[r2SCAN+rVV10] non-crystalline Si0.667C0.333:H (19 at.% H, 2.405 g/cc) (remark: a learned potential made the glass): elastic modulus = 146.738 GPa, mean bond length ⟨d⟩ = 2.064 Å, energy of formation = 0.170 eV per atom, pressure = -0.341 GPa
[r2SCAN+rVV10] a-SiH (atomic ratio Si:H = 93:7, ρ = 2.326 g/cm³) (remark: a learned potential made the glass): elastic modulus = 110.999 GPa, mean bond length ⟨d⟩ = 2.347 Å, energy of formation = 0.262 eV per atom, pressure = 1.837 GPa
[r2SCAN+rVV10] amorphous C76Si14O10 at 2.637 g/cm³ (remark: a learned potential made the glass): elastic modulus = 281.180 GPa, average coordination number = 3.215, mean bond length ⟨d⟩ = 1.570 Å, energy of formation = 0.019 eV per atom, pressure = 2.473 GPa
[r2SCAN+rVV10] amorphous B78H22 at 2.230 g/cm³ (remark: a learned potential made the glass): elastic modulus = 301.959 GPa, average coordination number = 6.174, mean bond length ⟨d⟩ = 1.764 Å, energy of formation = 0.149 eV per atom, pressure = 13.042 GPa
[r2SCAN+rVV10] amorphous B49N27Si18C6 at 2.467 g/cm³ (remark: a learned potential made the glass): elastic modulus = 227.770 GPa, average coordination number = 3.957, mean bond length ⟨d⟩ = 1.733 Å, energy of formation = -0.300 eV per atom, pressure = -1.324 GPa
[r2SCAN+rVV10] amorphous silicon-carbon-nitrogen (39 at.% Si, 43 at.% C and 18 at.% N, ρ = 2.708 g/cm³) (remark: a learned potential made the glass): elastic modulus = 249.718 GPa, average coordination number = 3.560, mean bond length ⟨d⟩ = 1.800 Å, energy of formation = -0.008 eV per atom, pressure = -3.768 GPa
[r2SCAN+rVV10] a-BH (atomic ratio B:H = 59:41, ρ = 1.820 g/cm³) (remark: a learned potential made the glass): elastic modulus = 163.471 GPa, average coordination number = 6.222, mean bond length ⟨d⟩ = 1.762 Å, energy of formation = 0.068 eV per atom, pressure = 13.195 GPa
[r2SCAN+rVV10] a-SiBNH (atomic ratio Si:B:N:H = 16:43:27:14, ρ = 2.610 g/cm³) (remark: a learned potential made the glass): elastic modulus = 243.449 GPa, average coordination number = 4.130, mean bond length ⟨d⟩ = 1.725 Å, energy of formation = -0.374 eV per atom, pressure = 8.187 GPa